Q: What does HSE06 on r2SCAN+rVV10 geometries give for Pbca-Hf₀.₅Zr₀.₅O₂ (antipolar orthorhombic polymorph) (clamped to the polar phase's (011) plane at -3% biaxial strain, in its own lowest orientation, one quasi-random Hf16Zr16O64 cell) (remark: not checked against measurements)?
A: The highest filled level relative to the polar Pca21 film's (aligned at the anions) is -0.14 eV and the lowest empty level relative to the polar Pca21 film's (aligned at the anions) is -0.10 eV.

Q: What does transition-state theory on HSE06//r2SCAN+rVV10 with r2SCAN+rVV10's prefactor give for a lone Ir adatom on the dehydroxylated, siloxane-reconstructed α-quartz SiO₂(0001) surface (remark: the same calculation in r2SCAN+rVV10 missed its lab check on barriers; it may desorb before it hops)?
A: The rate per path of hopping in the easiest direction (25 °C) is 0.0084 s⁻¹, the rate per path of hopping in the easiest direction (100 °C) is 8.3 s⁻¹, the rate per path of hopping in the easiest direction (250 °C) is 22000 s⁻¹ and the rate per path of hopping in the easiest direction (400 °C) is 1.7e+06 s⁻¹.

Q: What does rev-vdW-DF2 give for solid Cu(C8H23Si3)(C11H20N2) (C8H23Si3 has SMILES CC[Si-]([Si](C)(C)C)[Si](C)(C)C, C11H20N2 has SMILES CC(C)(C)n1[c-][n+](C(C)(C)C)cc1) (molecular crystal, space group P-1, 2 formula units per primitive cell)?
A: The density is 1.165 g/cm³ and the lowest optical phonon wavenumber at Γ is 21 cm-1.

Q: What does ωB97M-V/SMD//B3LYP-D4 give for the third transition state in the aqueous cleavage of the Si-N bond of Si(NHSiH3)(NH2)2-NH2 (a cluster model of silicon nitride) by two HF (3 further explicit waters, etchant at 1 mol/L, its parts already together, associative path; at this point: Si-O forms and H transfer)?
A: The Si-N Wiberg bond order (bond to the leaving group) is 0.75, the intrinsic atomic orbital charge on the central Si is 1.78 e, the intrinsic atomic orbital charge on the leaving N is -0.99 e and the Si-O Wiberg bond order (forming bond) is 0.12.

Task: estimate the PBE0-D3(BJ) on r2SCAN+rVV10 geometries result for the reaction La-O + H2O → La-OH + H-O of one molecule with one La-O bond in amorphous La2O3 (at one 2.34 Å bond picked as typical, with the attacked La bonded to 7 O, and the leaving O to 4 La at angles of 96°, 102° and 102° to the bond) (remark: barely checked against measurements; a learned potential made the glass; other bonds change too; probably about 0.2 eV too low, to judge by coupled cluster on molecules; the search is unsure in glasses with a metal; the attacked bond doesn't fully break).
Answer: transition-state energy (relative to the free gas and the empty glass) 0.21 eV

Q: What does DFT (PBEsol) give for the band of the antisymmetric C-H stretch of CH3 bonded to three Ru (2 modes per cell) at the reacting site after the step OMe* → O* + CH3* (earlier: OMe is adsorbed alone) on clean Ru(0001) (1.0 nm² cell) (remark: the product may have lower forms)?
A: The mean length of the stretching bonds is 1.133 Å.

Q: What does r2SCAN+rVV10 give for the band of the symmetric Si-N stretch of NH bonded to two Si (mixed with the antisymmetric Si-O stretch of O bonded to C and Si; the lower in wavenumber of 2 such; one mode per cell) at the reacting site after the step N-H* + Si(nPr)(OMe)3 → N-Si(nPr)(OMe)2* + MeOH on β-Si₃N₄(0001) functionalized with NH₂ at 6.0/nm² and NH at 6.0/nm² (1.5 nm² cell) (remark: not checked against measurements; the product may have lower forms)?
A: The infrared intensity (per cell, field normal to the surface) is 9.6 km/mol.

Task: estimate the r2SCAN+rVV10//rev-vdW-DF2 result for the reaction H2O2* → 2 OH* on Ir(111) precovered with 2.5 Me-amd per nm² (1.61 nm² cell, Me-amd: N,N'-dimethylacetamidinate) (remark: not checked against measurements).
Answer: reaction energy (each species adsorbed separately) -2.46 eV

Task: estimate the HSE06 (partly with r2SCAN force constants) + T-matrix result for substitutional Al on the C site in 4H-SiC (4H polytype, hexagonal (h) C site, charge -1) (remark: not checked against measurements; the defect's scattering is probably a little low; a charged defect's resonance can depend on the cell's size; from a small supercell, whose images affect the defect strongly).
Answer: lowest resonant phonon-scattering frequency (sharp or broad, from the scattering phase shifts) 5.9 THz

Q: What does r2SCAN ΔSCF on r2SCAN+rVV10 geometries give for a surface Ge atom (bonded to 2 Si and Ge, and to Ru of the adsorbate; 0.7 Å below the adsorbate-free surface's top heavy atom) beside intact adsorbed Ru(EtCp)2 on clean, dimerized Si₀.₅Ge₀.₅(100) with p(2x2) dimer buckling (coverage 0.82 per nm²) (remark: its lab check passed, but had no case like this; one random arrangement of the alloy; partly dissociated, with a bond stretched by over 18%; a 3p hole stands in for the 3d one)?
A: The core-level Ge 3d5/2 binding energy (from the vacuum level of the adsorbate-free surface, calibrated to one measured line) is 33.86 eV, the core-level Ge 3d5/2 binding-energy shift (relative to the substrate's own line) is -0.06 eV, the initial-state part of the Ge 3d5/2 shift (relative to the substrate's own line) is 0.09 eV and the final-state (screening) part of the Ge 3d5/2 shift (relative to the substrate's own line) is -0.15 eV.

Q: What does harmonic transition-state theory on r2SCAN+rVV10//rev-vdW-DF2 give for the reaction Hf(MeCp)2N* + H* → Hf(MeCp)N* + MeCpH* on Hf/N-terminated HfN(100) (MeCpH: 1-methylcyclopentadiene) (remark: the same calculation in rev-vdW-DF2 missed its lab check on barriers; an adsorbate's ring lies on the surface, and has nearly left its metal; the saddle is only one stage's, and another may be higher; the barrier may be far too high, as the path may not begin at the reactant's lowest pose; DFT didn't follow the whole path)?
A: The log10 of the forward rate constant in s⁻¹ (200 °C, per site at unit coverages) is -10.0, the log10 of the forward rate constant in s⁻¹ (300 °C, per site at unit coverages) is -6.0 and the log10 of the forward rate constant in s⁻¹ (400 °C, per site at unit coverages) is -3.2.

Task: estimate the r2SCAN meta-GGA result for the W–Zr complex (W_Hf–Zr_Hf) in baddeleyite-type HfO₂ (charge +2) (remark: such values missed their lab check, which had only other elements).
Answer: initial-state Hf 4f binding-energy shift from the perfect crystal (one atom 4.1 Å from the defect's centre) 0.31 eV, initial-state Hf 4f binding-energy shift from the perfect crystal (one atom 4.5 Å from the defect's centre) 0.48 eV and initial-state Hf 4f binding-energy shift from the perfect crystal (one atom 4.7 Å from the defect's centre) 0.52 eV

Q: What does transition-state theory on HSE06-D3(BJ)//r2SCAN+rVV10 give for the reaction O-H* + GeF4 → O-GeF3* + HF (first ligand exchange) on (0001) surface of α-Al₂O₃, hydroxylated with 15.3 bridging OH per nm² (1.37 nm² cell) (remark: r2SCAN+rVV10 missed its lab check on barriers; the products lie above the transition state)?
A: The log10 of the rate constant of crossing the barrier in s⁻¹ (from an intermediate, 100 °C) is 7.3, the log10 of the rate constant of crossing the barrier in s⁻¹ (from an intermediate, 200 °C) is 8.5, the log10 of the rate constant of crossing the barrier in s⁻¹ (from an intermediate, 300 °C) is 9.3 and the log10 of the rate constant of crossing the barrier in s⁻¹ (from an intermediate, 400 °C) is 9.9.

Task: estimate the PBEsol on rescaled r2SCAN geometries result for an isolated 2.95 nm thick (001) slab of tetragonal NbAs in I4₁md, #109 (20 atomic layers, unlike faces with the top one Nb-terminated, with 8.3 F atoms/nm² adsorbed in an ordered layer on the top face, 300 K, current along the less conductive in-plane <100> axis) (remark: not checked against measurements).
Answer: ballistic conductance per width (Fermi level shifted by -0.2 eV) 10.2 G₀/nm, ballistic conductance per width (Fermi level shifted by -0.1 eV) 8.02 G₀/nm, ballistic conductance per width (Fermi level shifted by +0.1 eV) 4.84 G₀/nm and ballistic conductance per width (Fermi level shifted by +0.2 eV) 5.27 G₀/nm

Task: estimate the HSE06 on r2SCAN geometries result for a Zn atom (bonded to 4 O at 1.92 to 1.99 Å) in amorphous oxide with a metal composition of In:Ga:Zn = 1:3:6 (defect-free, quenched sample 7) (remark: such values missed their lab check; a learned potential made the glass).
Answer: quadrupole coupling C_Q of ⁶⁷Zn 16.4 MHz

Q: What does PBEsol ΔSCF on r2SCAN+rVV10 geometries give for a C atom (bonded to 2 H and 2 C; one of 2 alike) of intact adsorbed BuOH on p(2×1)-O/Mo(110) (0.5 ML, threefold hollow) (coverage 0.89 per nm²) (remark: not checked against measurements; the hole is probably overscreened in this small cell)?
A: The core-level C 1s binding-energy shift (relative to C bonded to 2 H and 2 C in gaseous BuOH, a mean over 2 such atoms, after adding the adsorbate-free surface's work function) is -0.23 eV.

Q: What does LAK ΔSCF on r2SCAN geometries give for a Ga atom (with a share of the trapped electrons; neighbours O at 1.91, 1.96 and 1.99 Å; nearest metal Zn at 2.46 Å; 1.59 Å from the defect) at an O vacancy (charge 0; the missing O was bonded to 2 Ga and 1 Zn; nearest metals Ga at 1.6 Å, Zn at 1.8 Å, Ga at 2.3 Å, Ga at 2.5 Å and Zn at 3.4 Å) in amorphous Ga-Zn-O with Ga:Zn = 2:1 (remark: not checked against measurements; a learned potential made the glass)?
A: The core-level Ga 2p binding-energy shift (relative to its element's mean in the defect-free film) is -0.66 eV.

Q: What does r2SCAN meta-GGA give for the Se–vacancy complex (Se_As–V_As) in cubic GaAs (net spin 1 μB at charge +1 and 0 μB at charge 0) (remark: one charge is never the lowest (negative U); one vibration describes it poorly; from an extrapolated curve; such values missed their lab check)?
A: The Huang Rhys factor (charge +1, from the geometry of charge 0) is 45.

Task: estimate the r2SCAN+rVV10 result for the band of the antisymmetric Ru-Al stretch of Al bonded to eight Al and Ru (mixed with the motion of the slab's own bonds; one mode per cell) at the reacting site after the step RuCp2 → Ru(C5H5)* + C5H5* on clean Al(111) (1.1 nm² cell) (remark: such values missed their lab check in r2SCAN+rVV10; the product may have lower forms; less sure, as it couples to atoms that were held).
Answer: harmonic wavenumber 399 cm-1 and harmonic wavenumber with D in place of H 399 cm-1

Task: estimate the optB86b-vdW on r2SCAN geometries result for vacancy-mediated Cd diffusion in hexagonal WC in P-6m2, #187 (on W's site, paired with a vacancy of W) (remark: the same calculation in r2SCAN missed its lab check).
Answer: activation energy of diffusion at a fixed vacancy concentration 3.17 eV

Task: estimate the r2SCAN meta-GGA result for NbN in Fm-3m (in shear on (111) along [1-10], other stresses relaxed) (remark: this method missed its lab check; in r2SCAN the structure is unstable, or nearly so, even before it's strained; earlier instabilities weren't tested).
Answer: ideal shear strength (first peak of the true stress) 12.1 GPa and ratio of the ideal strength to the shear modulus 0.090

Task: estimate the r2SCAN meta-GGA result for an O atom (bonded to 1 Ga and 3 Zn; 3.13 Å from the defect) at an O vacancy holding two H (charge +2; as one H on metal and a hydroxyl; the missing O was bonded to 1 Ga and 3 Zn; nearest metals Ga at 1.7 Å, Zn at 2.1 Å, Zn at 2.3 Å, Zn at 2.9 Å and Ga at 3.4 Å) in amorphous Ga-Zn oxide (Ga:Zn = 1:2) (remark: not checked against measurements; a learned potential made the glass; without the cell's charged background, about 0.2 eV higher per unit of positive charge; with the core hole its sign may differ).
Answer: initial-state O 1s binding-energy shift (relative to its element's mean in the defect-free film) 0.51 eV and initial-state O 1s binding-energy shift (relative to the same atom without the defect) 0.11 eV

Task: estimate the LAK on r2SCAN geometries result for an O atom (bonded to 3 Ga; 3.89 Å from the defect) at an O vacancy (charge 0; the missing O was bonded to 3 Ga; nearest metals Ga at 1.4 Å, Ga at 1.8 Å, Ga at 2.2 Å, Ga at 2.8 Å and Ga at 3.0 Å) in amorphous form of Ga₂O₃ (remark: such values missed their lab check; a learned potential made the glass).
Answer: quadrupole coupling C_Q of ¹⁷O 4.81 MHz

Task: estimate the r2SCAN meta-GGA result for hexagonal ZrB₂ in P6/mmm, #191 (AlB2-type structure, in tension along [0001], other stresses relaxed).
Answer: true tensile stress (at 1% tensile strain) 3.88 GPa, true tensile stress (at 2.5% tensile strain) 9.45 GPa, true tensile stress (at 5% tensile strain) 18.0 GPa, true tensile stress (at 7.5% tensile strain) 25.5 GPa, true tensile stress (at 10% tensile strain) 32.0 GPa and true tensile stress (at 12.5% tensile strain) 37.4 GPa

Q: What does r2SCAN meta-GGA give for an O atom (bonded to 1 In, 1 Ga and 2 Zn; 3.58 Å from the defect) at interstitial H (charge -1; as H on metal; nearest metals Zn at 1.6 Å, Ga at 1.7 Å, Zn at 3.0 Å, Ga at 3.2 Å and In at 3.3 Å) in a-InGaZnO₄ (cooling rate 3 K/ps) (remark: such values missed their lab check; a learned potential made the glass; usually not the lowest form at this charge; the sign means little, as η is near 1)?
A: The quadrupole coupling C_Q of ¹⁷O is 2.96 MHz and the field-gradient asymmetry η is 0.92.

Task: estimate the spin-polarized r2SCAN+rVV10 on geometries relaxed without spin result for a short-circuited NbN(111)/Hf₀.₅Zr₀.₅O₂(001)/NbN(111) capacitor with a polar Pca2_1 film and Nb-terminated electrodes (8 cation planes thick, ordered alloy, rock-salt NbN strained to fit the film, abrupt single-domain model, polarization counted from cubic fluorite) (remark: the same calculation in HSE06 missed its lab check; an electrode reconstructed; electrons in the film probably pin an interface's barrier).
Answer: electron barrier (interface that the polarization points toward) 0.37 eV

Q: What does r2SCAN meta-GGA give for an O atom (bonded to 1 In and 2 Ga; 3.95 Å from the defect) at an O vacancy holding one H (charge -1; as H on metal; the missing O was bonded to 2 In and 2 Ga; nearest metals In at 1.6 Å, In at 2.1 Å, Ga at 2.2 Å, Ga at 2.3 Å and Zn at 3.4 Å) in amorphous oxide with a metal composition of In:Ga:Zn = 2:3:1 (remark: such values missed their lab check; a learned potential made the glass; metals trap two of the electrons, and in HSE06 such forms are almost never as stable as charge +1)?
A: The quadrupole coupling C_Q of ¹⁷O is 5.88 MHz and the field-gradient asymmetry η is 0.47.

Q: What does r2SCAN meta-GGA give for an In atom (bonded to 5 O; 3.62 Å from the defect) at an O vacancy with one H 2.7 Å away (charge -1; as H on metal; the missing O was bonded to 3 In; the metals nearest to the vacant site are Ga at 1.6 Å, In at 2.1 Å, In at 2.1 Å, In at 2.2 Å and In at 3.9 Å) in amorphous In-Ga-Zn oxide (In:Ga:Zn = 10:1:1) (remark: not checked against measurements; a learned potential made the glass; it may ionize in a larger cell; metals trap two of the electrons, and in HSE06 such forms are almost never as stable as charge +1; without the cell's charged background, about 0.2 eV higher per unit of positive charge; with the core hole its sign may differ)?
A: The initial-state In 1s binding-energy shift (relative to its element's mean in the defect-free film) is -0.07 eV and the initial-state In 1s binding-energy shift (relative to the same atom without the defect) is -0.03 eV.

Q: What does DFT (PBEsol) give for Na/F co-doped CaTiO₃ perovskite (1 Na replacing Ca and 1 F replacing O per 8 f.u.) (lowest arrangement found, stress-free, space group Pm, pseudocubic axes a ≤ b ≤ c, single domain at 0 K and fixed strain) (remark: the same calculation in r2SCAN+rVV10 missed its lab check; the perovskite cell's tilts and polarity may come from its cation order; the cell is polar, so this may be a frozen ferroelectric's response; r2SCAN+rVV10 overestimates undoped CaTiO3's permittivity)?
A: The permittivity between fields of ±1 MV/cm (along b) is 142, the polarization induced by 1 MV/cm (along b) is 12.49 μC/cm² and the energy density stored at 1 MV/cm (along b) is 4.63 J/cm³.

Q: What does HSE06-D3(BJ) on r2SCAN+rVV10 geometries give for a bilayer of WSiGeN4 (N-Ge-N-W-N-Si-N from the bottom) on WSi2N4 in AbBcBbA AbBcBbA stacking (sites lettered from the bottom, anions in capitals, strained to a common lattice) (remark: not checked against measurements)?
A: The electrostatic potential step (vacuum above minus below) is 556.3 mV.

Task: estimate the r2SCAN + harmonic transition-state theory result for interstitial Cl diffusion in cubic Mo₃Si in Pm-3n, #223 (remark: not checked against measurements; one hop wasn't confirmed by a DFT saddle, so a barrier may be higher; most of the impurity would be trapped at vacancies, so a measured diffusivity would be lower).
Answer: log10 of the diffusivity in m²/s (100 °C) -10.7, log10 of the diffusivity in m²/s (400 °C) -9.0, log10 of the diffusivity in m²/s (800 °C) -8.3, activation energy of diffusion (Arrhenius slope at 400 °C) 0.26 eV and log10 of the diffusion prefactor D0 in m²/s (400 °C) -7.1

Task: estimate the r2SCAN meta-GGA result for an As dangling bond (backed by two Ga and one As) with O in place of the As near the interface of Al2O3 on As-terminated GaAs(001) (1.2 Å into the GaAs from interface 2, the lower As-terminated (001) face of GaAs against Al2O3) (remark: one site in one model; one charge is only metastable; a nearby site is lower; a lower state of another sort isn't counted; includes a wider rearrangement of the stack; the same calculation in HSE06 missed its lab check).
Answer: transition level above valence band of GaAs (0/-1) -0.10 eV